Q: What does PBE0-D3(BJ)//ωB97X-D3(BJ) give for the gas-phase dissociation tBu → Me2C=CH2 + H (parent molecule: tert-butyl radical) (remark: not checked against measurements)?
A: The 0 K bond dissociation energy is 1.65 eV.